Calculated properties

Crystal; Case; Functional; Remark; r_min at 1 eV [Å]; r_min at 3 eV [Å]; r_min at 10 eV [Å]; r_min at 30 eV [Å]; r_min at 100 eV [Å]; r_min at 300 eV [Å]
single gas-phase pair of neutral Cl and Y atoms; lowest-lying state found, central collision (b = 0), energy in the centre-of-mass frame; scalar-relativistic LDA; not checked against measurements; 1.718; 1.665; 1.533; 1.332; 1.048; 0.790